At the PBE0@PBE level, a sheet of WMoS4 (Pmma) (1 layer) shows an electron affinity χ of 3.32 eV.
According to GGA-PBEsol, the (11-20) surface plane of GeSiCSn (R3m) (d_slab = 7.5 Å) has an electron affinity χ of 4.42 eV.
At the GGA-PBEsol level, the (001) surface plane of Ca₃NAs (Pnma) (d_slab = 10.0 Å) shows an electron affinity χ of 1.59 eV.
According to r²SCAN+rVV10, the (11-20) surface plane of Hg₄CdSeTe₄ (R3m) (d_slab = 6.8 Å) has an electron affinity χ of 4.12 eV.
According to PW91, the (010) surface plane of Al₃PAs₂ (Imm2) (d_slab = 12.0 Å) has an electron affinity χ of 4.38 eV.
According to r²SCAN+rVV10, a sheet of ZrSnS₄ (P2/m) (1 monolayer) has an electron affinity χ of 6.28 eV.
According to GGA-PBE, the (001) surface plane of rock-salt PbSe (Fm-3m) (d_slab = 9.2 Å) has an electron affinity χ of 3.50 eV. When PbSe (Fm-3m) is measured, the electron affinity is 4.2 eV.
According to LDA, a (001) film of Cu₂S (thickness ≈ 8 Å) has an electron affinity χ of 4.04 eV.
According to LDA, the (110) surface plane of cubic KBH₄ (F-43m) (d_slab = 9.4 Å) has an electron affinity χ of 1.27 eV.
At the HSE06@PBE level, the (10-10) surface plane of wurtzite ZnS (P6₃mc) (d_slab = 13.1 Å) shows an electron affinity χ of 3.29 eV. Experiment gives ZnS (cubic, F-43m) an electron affinity of 3.9 eV (298 K).
According to GGA-PBEsol, a neutral tellurium monovacancy (6-fold site) in a sheet of SnSb₂Te₄ (28-atom simulation cell) (remark: doubtful) has an electron affinity χ of 4.31 eV.
At the GGA-PBE level, the (0001) surface plane of rhombohedral Sb (d_slab = 3.7 Å) shows an electron affinity χ of 4.21 eV.
At the GGA-PBEsol level, a neutral selenium monovacancy (site 4 of 5) in a sheet of In₄Ga₂Se₅S (36-atom simulation cell) (remark: doubtful) shows an electron affinity χ of 4.81 eV.
At the PBE+D3(BJ) level, a sheet of HfSn2SSe5 (Cm) (2 layers) (remark: doubtful) shows an electron affinity χ of 5.48 eV.
At the LAK level, a sheet of tetragonal BiOI (P4/nmm) (3-layer slab) shows an electron affinity χ of 4.50 eV.
At the GGA-PBEsol level, the (001) surface plane of alpha-cristobalite SiO₂ (P4₃2₁2) (d_slab = 8.8 Å) shows an electron affinity χ of 4.45 eV. Measurements on SiO2 (phase not stated) find an electron affinity of 0.9 eV.